Calculations on antimony telluroiodide (C2/m) (T = 600 K) with r²SCAN+rVV10 yield a median MFP of heat-carrying phonons of 5.3 nm, a κ-weighted median phonon speed of 1.3 km s⁻¹ and a median lifetime of the phonons responsible for heat conduction of 4.2 ps.
With DFT-HSE06, we obtain for ZnMnIn2O6 (R3) an optical dielectric constant of 5.11, a refractive index of 2.26, an optical anisotropy Δn of 0.064, a reflectance in the transparent region below the gap of 0.150 and an optical polarizability of 15.3 Å³ per formula unit.
Calculations on hexagonal lanthanum chloride (P6₃/m) with r²SCAN+rVV10 yield a √⟨u_c²⟩ of La at 298 K of 0.087 Å, a u_rms,⊥c(La, 298 K) of 0.101 Å, a √⟨u_c²⟩ of Cl at 298 K of 0.108 Å and a u_rms,⊥c(Cl, 298 K) of 0.111 Å.
Calculations on Gd₂ZrO₅ (Cmcm) (T = 300 K) with DFT-r2SCAN yield a single-grain lattice thermal conductivity κ_l (a axis, 100 nm grain) of 6.5 W m⁻¹ K⁻¹, a phonon thermal conductivity in the b direction inside one 100 nm grain of 3.8 W m⁻¹ K⁻¹ and a c-axis κ_ph within one 100 nm crystallite of 6.0 W m⁻¹ K⁻¹.